[PBEsol] Ta5RhPt4 (P4/mmm): lowest Γ-point phonon frequency excluding acoustic modes (imaginary reported as negative) = 45.85 cm^-1